Simulation summary

With rev-vdW-DF2, we obtain for AcCl2H (P6_3/mmc, no. 194) a computed band gap of the free-standing monolayer of 4.67 eV.

Calculations on SmOBr (samarium oxybromide) (P4/nmm, no. 129) with optB86b-vdW (remark: 4f levels left out) yield a computed band gap of the free-standing monolayer of 4.69 eV.

Calculations on GdBrCl (R3m) with r2SCAN+rVV10 yield a computed band gap of the free-standing monolayer of 0.94 eV.

Calculations on Fe2RuCl6 (C2/m) with r2SCAN+rVV10 yield a computed band gap of the free-standing monolayer of 0.70 eV.